First-principles data

crystal  system  method  remark  result
Ni6 cluster adsorbed on clean MgO(100)  unreacted with the surface  r2SCAN+rVV10  this method missed its lab check; the flat form isn't level  energy of the heaped or upright form less the flat-lying form -1.06 eV
H<sub>2</sub>O<sub>2</sub>/fluorinated w-ZnO(10-10) (11.9 F nm⁻²)  coverage 0.75 per nm², intact  r2SCAN+rVV10 in VASP  not checked against measurements; the surface is metastable, as it has a lower form  adsorption energy E<sub>ads</sub> (negative = exothermic) -1.19 eV
Gd-substituted wurtzite GaN (8.33% cation-site substitution)  stress-free, one quasi-random Ga44Gd4N48 cell, single domain  r2SCAN+rVV10  not checked against measurements  stiffness coefficient C11 319 GPa; stiffness coefficient C12 135 GPa; stiffness coefficient C13 109 GPa; stiffness coefficient C33 336 GPa; stiffness coefficient C44 85 GPa
gaseous IrF(NH2)  name: amidofluoroiridium  B2GP-PLYP-D3(BJ)//ωB97X-D3(BJ)  a ground state's spin is unsure; spin-contaminated  quartet-state electronic energy with respect to the doublet state 0.14 eV